Calculated properties

When a (010)-oriented RbVO3 surface (Pbcm, #57) (t_film = 17.0 Å) is calculated with mBEEF (remark: doubtful: it includes the strain energy of another functional's geometry), the specific surface energy is 0.25 J m-2.
When BaCa6 (R-3) is calculated with PBEsol, the mean atomic volume is 42.4 Å³/atom.
When AuZn5 (P2_1/m, #11) is calculated with HSE06, the density of states within about 0.4 eV of the Fermi energy is 0.216 states/eV per atom.
We ran r2SCAN on neutral S on the Se site in Rb2Cd2SSe2 (C2/m, #12) (supercell of 28 atoms) and found that its average outward displacement of the defect's nearest neighbors is -0.046 angstrom and its maximum host-atom displacement is 0.070 angstrom.
We ran vdW-DF2 on a Ta-on-Zr substitution in Zr2V3Cr (R-3m, #166) (1 out of 8) and found that its density of states within about 0.4 eV of the Fermi energy is 1.334 states/eV per atom.
When neutral H in an interstitial position in Ti2Te (I4/mmm, #139) (Ti-rich environment, 27 atoms per supercell) is calculated with r2SCAN+SOC (remark: doubtful: it includes the strain energy of another functional's geometry), the E_form is -0.26 eV.
When a (010)-oriented In3Al2As4Sb surface (Imm2, #44) (t_film = 6.4 Å) is calculated with r2SCAN, the specific surface energy is 0.68 J m-2.
We ran OFR2 on PtPdSn4 (P4/mmm, #123) and found that its density of states within about 0.4 eV of the Fermi energy is 0.382 states/eV per atom.
When a (100)-oriented Pd4Cu3In2 surface (C2/m, #12) (t_film = 8.0 Å) is calculated with r2SCAN, the calculated bandgap energy is 0.00 eV.
We ran r2SCAN on a neutral P vacancy in Ti5P3 (P63/mcm) (32-atom cell) and found that its density of states within about 0.4 eV of the Fermi energy is 0.794 states/eV per atom.
When a S-on-As substitution (site 6 of 6) in GaAlBAs3 (Pm, #6) (1 out of 24) is calculated with WC (remark: doubtful: it includes the strain energy of another functional's geometry), the substitution energy E_sub is 0.48 eV.
When a Ni-on-Au substitution in purple plague (AuAl2) (1 out of 8) is calculated with SOGGA11, the density of states within about 0.4 eV of the Fermi energy is 0.323 states/eV per atom.
When ZrTiCoGe (Pmc2_1, #26) is calculated with PBEsol, the density of states within about 0.4 eV of the Fermi energy is 0.906 states/eV per atom.
When neutral Al on the In site in InAl3PAs3 (P3m1, #156) (supercell of 32 atoms) is calculated with HSE06, the calculated widest DOS gap near the Fermi level EF is 1.975 eV and the calculated HOMO-LUMO gap is 1.975 eV.
We ran PBEsol on Sc4C2SSe (P-6m2) and found that its B0 is 130 GPa.
We ran PBEsol on a neutral vacancy on the Ag sublattice (site 2 of 2) in LiAg2SbS4 (I-4, #82) (32-atom supercell, referenced to the pure elements) and found that its E_form is 1.24 eV.
When a neutral vacancy on the Ti sublattice in ordered Hf0.5Ti0.5N (I4_1/amd, #141) (32-atom supercell, referenced to the pure elements) is calculated with MACE-MPA-0 (machine-learned potential), the E_form is 2.53 eV.
We ran r2SCAN on the (001) surface of VMo2 (C2/m) (8.7 Å film) and found that its specific surface energy is 2.96 J m-2.
We ran r2SCAN on a (11-20)-oriented Rb2LiRhBr6 surface (P-3m1, #164) (t_film = 7.3 Å) and found that its specific surface energy is 0.16 J m-2.
When NbPd3 (P63/mmc) is calculated with LAK, the E_f is -0.30 eV atom⁻¹.
When a (100)-oriented BaAg2AlSe4 surface (I222, #23) (t_film = 10.4 Å) is calculated with PBEsol+D3(BJ) (remark: doubtful: it includes the strain energy of another functional's geometry), the specific surface energy is 0.67 J m-2.
We ran r2SCAN on a (10-10)-oriented Ti6MnP2 surface (P-62m, #189) (t_film = 5.9 Å) (remark: doubtful) and found that its total magnetic moment per atom is 0.45 μB per atom.
When ScHfN (P3m1) is calculated with PET-MAD-S 1.6 (machine-learned potential), the stiffness matrix element C11 is 238.5 GPa, the stiffness matrix element C12 is 74.11 GPa, the stiffness matrix element C13 is 53.80 GPa, the stiffness matrix element C33 is 257.2 GPa and the stiffness matrix element C44 is -68.24 GPa.
When V (Im-3m) is measured, the work function is 4.12 eV (thermionic). We ran PBEsol on the (001) surface of V (Fd-3m) (6.3 Å film) and found that its work function Φ is 3.52 eV.